First-principles data

PbCdSn2TeSe3 [C2] | HSE (remark: doubtful: it includes the strain energy of another functional's geometry) | energy relative to the Pmmm order -1.859 meV/atom
9R-BaSiO3, (0001) plane strained biaxially by -0.75% | rigid-ion Morse (force field) | volume 12.2 Å³ per atom
Cd2HgS2Te [Imm2] | GGA-PBEsol | formation energy -0.40 eV per atom
MnCoAl4O8 [F-43m] | HSE (remark: not the ground state) | computed band gap 4.37 eV
Nb2MnAu9 [P4/mmm] | HSE | magnetic moment 0.85 μB per atom
BaSr3SeTe3 [Amm2], +2% biaxial strain in the (010) plane | GGA-PBEsol | volume 37.2 Å³ per atom
Cr2Pd3Pt3 [Fmmm] | HSE (remark: not the ground state) | computed band gap 0.00 eV
CdI2-type HfTe2, (0001) plane strained biaxially by -2.4% | rev-vdW-DF2 | density of states within about 0.2 eV of the Fermi level 0.312 states/eV per atom | mean Fermi velocity 5.393 10⁵ m/s | energy relative to the unstrained cell 9.710 meV/atom | mean in-plane stress, positive in tension -2.057 GPa
ordered Sc0.25In0.5Al0.25N [I4/mmm] | CAM-B3LYP | computed band gap 4.79 eV
Cd2Hg2STe3 [P3m1], -1% biaxial strain in the (0001) plane | rev-vdW-DF2 | computed band gap 0.00 eV
Li2MnSiSe4 [I-42m], (001) plane strained biaxially by +2.25% | AM05 | largest spin moment on one atom 4.264 μB
Nb8Ni3Au [C2/m] | MACE-MPA-0 (machine-learned potential) | formation energy -0.08 eV per atom
W3NbSe8 [P-6m2] | r2SCAN+D3(BJ) | volume 20.9 Å³ per atom
Ti5Co4Al [P4/mmm] | r²SCAN | density 5.993 g/cm³ | mean distance to the nearest neighbour 2.606 Å | lattice constant a 2.998 Å | lattice constant c 15.47 Å | mean distance from the Co site to its 14 nearest neighbours 2.773 Å
RhBiS [P213], at a pressure of 3 GPa | HSE | computed smallest direct gap 1.306 eV
Ba2PdS [Fd-3m] | PET-OMat-S (machine-learned potential) | formation energy -1.21 eV per atom